First-principles data

We ran Boltzmann equation in r2SCAN+U on trigonal Co2CaF6 in P-31m, no. 162 (remark: without scattering by spins) and found that its ratio of the lattice thermal conductivity in r2SCAN+U at 300 K in the best direction to that in the worst is 1.39, its lattice thermal conductivity in r2SCAN+U at 300 K in the worst direction is 4.79 W/(m K) and its mean lattice thermal conductivity at 300 K by the Boltzmann equation in r2SCAN+U is 6.02 W/(m K). When monoclinic Mn3Ni2O8 in C2/m, no. 12 is calculated with Boltzmann equation in r2SCAN+U (remark: without scattering by spins), the ratio of the lattice thermal conductivity in r2SCAN+U at 300 K in the best direction to that in the worst is 1.98, the lattice thermal conductivity in r2SCAN+U at 300 K in the worst direction is 17.15 W/(m K) and the mean lattice thermal conductivity at 300 K by the Boltzmann equation in r2SCAN+U is 27.80 W/(m K). When triclinic Ni9ZnO10 in P-1, no. 2 is calculated with Boltzmann equation in r2SCAN+U (remark: without scattering by spins), the ratio of the lattice thermal conductivity in r2SCAN+U at 300 K in the best direction to that in the worst is 1.13, the lattice thermal conductivity in r2SCAN+U at 300 K in the worst direction is 19.7 W/(m K) and the mean lattice thermal conductivity at 300 K by the Boltzmann equation in r2SCAN+U is 21.05 W/(m K). When double perovskite TiMnLa2O6 is calculated with Boltzmann equation in r2SCAN+U (remark: without scattering by spins), the ratio of the lattice thermal conductivity in r2SCAN+U at 300 K in the best direction to that in the worst is 1.37, the lattice thermal conductivity in r2SCAN+U at 300 K in the worst direction is 2.82 W/(m K) and the mean lattice thermal conductivity at 300 K by the Boltzmann equation in r2SCAN+U is 3.44 W/(m K). When La2NiTiO6 in P21/c is calculated with Boltzmann equation in r2SCAN+U (remark: without scattering by spins), the ratio of the lattice thermal conductivity in r2SCAN+U at 300 K in the best direction to that in the worst is 1.2, the lattice thermal conductivity in r2SCAN+U at 300 K in the worst direction is 3.75 W/(m K) and the mean lattice thermal conductivity at 300 K by the Boltzmann equation in r2SCAN+U is 4.21 W/(m K). When triclinic CrMn2Pb2O9 in P-1, no. 2 is calculated with Boltzmann equation in r2SCAN+U (remark: without scattering by spins), the ratio of the lattice thermal conductivity in r2SCAN+U at 300 K in the best direction to that in the worst is 6.85, the lattice thermal conductivity in r2SCAN+U at 300 K in the worst direction is 0.38 W/(m K) and the mean lattice thermal conductivity at 300 K by the Boltzmann equation in r2SCAN+U is 1.48 W/(m K). When monoclinic Mo2Y5O12 in C2, no. 5 is calculated with Boltzmann equation in r2SCAN+U (remark: without scattering by spins), the ratio of the lattice thermal conductivity in r2SCAN+U at 300 K in the best direction to that in the worst is 1.29, the lattice thermal conductivity in r2SCAN+U at 300 K in the worst direction is 1.74 W/(m K) and the mean lattice thermal conductivity at 300 K by the Boltzmann equation in r2SCAN+U is 1.96 W/(m K). We ran Boltzmann equation in r2SCAN+U on monoclinic Mn5O8 in C2/m, no. 12 (remark: without scattering by spins) and found that its ratio of the lattice thermal conductivity in r2SCAN+U at 300 K in the best direction to that in the worst is 1.72, its lattice thermal conductivity in r2SCAN+U at 300 K in the worst direction is 9.59 W/(m K) and its mean lattice thermal conductivity at 300 K by the Boltzmann equation in r2SCAN+U is 13.73 W/(m K).